DFT results

formula & space group & case & functional & remark & result \\
\hline
Sb₂ScAlO₆ & Pmm2, No. 25 & - & LDA & doubtful & directionally averaged hole effective mass (harmonic mean) 0.431 m_0 \\
HfSiCSn & P3m1, No. 156 & - & rev-vdW-DF2 & - & cell volume per atom 18.8 Å^3/atom \\
diopside (calcium magnesium metasilicate) & - & -2% biaxial strain in the (001) plane & PBEsol & - & CBM effective mass 0.44 m_0 \\
ordered In₀.₅Al₀.₅P₀.₅As₀.₅ & Pmm2, No. 25 & +1% uniaxial strain along [100] & PBEsol & - & lattice parameter a 4.108 Å; length of lattice vector b 4.093 Å; c 5.742 Å; calculated density 4.261 g/cc; average nearest-neighbor distance 2.456 Å; minimum first-shell distance around As 2.461 Å \\
CsSr₂AsCl₂ & P-6m2, No. 187 & - & r²SCAN & - & CBM effective mass 0.37 m_0 \\
HfGeO₄ (hafnium germanate) & P-4m2, No. 115 & at 20 GPa & PW91 & - & theoretical minimum direct band gap 1.391 eV \\
Co₄NiSi₁₀ & I4/mmm, No. 139 & - & PET-OMat-S (machine-learned potential) & - & modulus of rigidity (Hill average) 65.84 GPa; isotropic Young's modulus in the Voigt–Reuss–Hill (VRH) scheme 174.5 GPa; elastic tensor component C11 259.7 GPa; elastic tensor component C12 105.3 GPa; elastic tensor component C13 134.7 GPa; elastic tensor component C33 225.4 GPa \\
ordered AlAs₀.₅Sb₀.₅ & R3m, No. 160 & - & SevenNet-l3i5 (machine-learned potential) & - & ΔEf -0.31 eV per atom \\